DFT results

GaTi2 (P63/mmc, no. 194), In replacing Ga, substitution level 1/12; DFT-LDA; average DOS within approximately ±0.4 eV of the Fermi level 1.038 states/eV per atom